Computed values

- SrMg2Bi2 (I4/mmm): r2SCAN+rVV10 shifted to the HSE06 gap refractive index at 589 nm (across c) 4.54, refractive index at 589 nm (along c) 5.17
- AgPuMo2O8 (I-4): r2SCAN shifted to the HSE06 gap refractive index at 589 nm (across c) 2.45, refractive index at 589 nm (along c) 2.37
- hexagonal CsY2InS4 (P-6m2, #187): r2SCAN+rVV10 shifted to the HSE06 gap refractive index at 589 nm (across c) 2.61, refractive index at 589 nm (along c) 2.64
- CsIClF (R3m): r2SCAN+rVV10 shifted to the HSE06 gap refractive index at 589 nm (across c) 1.68, refractive index at 589 nm (along c) 2.14
- monoclinic Ba2PbIrO6 (C2/m, #12): r2SCAN shifted to the HSE06 gap refractive index at 589 nm (perpendicular to the bc plane) 1.77, refractive index at 589 nm (along b) 2.20, refractive index at 589 nm (along c) 2.43
- Fe2P2O7 (C2/m): r2SCAN+U shifted to the HSE06 gap refractive index at 589 nm (at 11° from c) 1.49, refractive index at 589 nm (at 23° from a) 1.52, refractive index at 589 nm (at 5° from b) 1.53
- tetragonal Ba2OSe (P4/nmm, #129): r2SCAN+rVV10 shifted to the HSE06 gap refractive index at 589 nm (across c) 2.22, refractive index at 589 nm (along c) 2.17
- Tl2InGaBr6 (R-3): r2SCAN+rVV10 shifted to the HSE06 gap refractive index at 589 nm (across c) 2.56, refractive index at 589 nm (along c) 2.33
- Gd3BiSn4O14 (R-3m): r2SCAN shifted to the HSE06 gap refractive index at 589 nm (across c) 2.09, refractive index at 589 nm (along c) 2.08
- orthorhombic Cs2AlBS4 (Fddd, #70): r2SCAN+rVV10 shifted to the HSE06 gap refractive index at 589 nm (along a) 2.05, refractive index at 589 nm (along b) 1.95, refractive index at 589 nm (along c) 1.94
- As2Se3 (P21/m): r2SCAN+rVV10 shifted to the HSE06 gap refractive index at 589 nm (nearly perpendicular to the bc plane) 5.71, refractive index at 589 nm (along b) 5.57, refractive index at 589 nm (at 3° from c) 5.23; vs lab value: As2Se3 (amorphous): refractive index = 2.7728 (at 12000 nm)
- trigonal Ba2CaPo3 (P-3m1, #164): r2SCAN shifted to the HSE06 gap with spin–orbit coupling refractive index at 589 nm (across c) 3.20, refractive index at 589 nm (along c) 3.24